Q: What does optB88-vdW give for NiPdCu4Zn6 (I4/mmm, No. 139)?
A: The calculated band gap is 0.00 eV.

Task: estimate the DFT-PBEsol result for CaAg3In (I4mm, No. 107).
Answer: calculated band gap 0.00 eV